PBEsol run on V7Rh [I4/mmm], (100) surface, 8.4 Å film finished: surface energy γ = 2.89 J/m²
optPBE-vdW run on tetragonal Sn₂Ge₃ [I4₁, no. 80], neutral tin vacancy defect, calculated in a cell of 30 atoms finished: N(E) within ~0.4 eV of EF = 0.266 states/eV per atom